| formula | case | method | remark | excess energy over the otherwise identical capacitor with a polar film [meV per formula unit] |
|---|---|---|---|---|
| shorted capacitor of tetragonal (P42/nmc) HfO2 (100) between O-ended RuO2(100) electrodes | 8 cation planes thick, clamped to the polar phase's lattice, pseudocubic indices, fourfold axis in the plane along the polar phase's long axis, rutile RuO2 strained to fit the film, abrupt single-domain model | PBEsol with a finer k-mesh on r²SCAN+rVV10 geometries | not checked against measurements; the film's middle turned polar; an electrode reconstructed; an energy is sensitive to spin; an electrode reconstructed in the reference capacitor | -43 |